| Crystal | Symmetry | System | Theory | Theoretical smallest direct gap [eV] |
|---|---|---|---|---|
| Zn₂BiNbN₄ | Pm | (010) in-plane biaxial strain of +0.75% | PBEsol | 1.090 |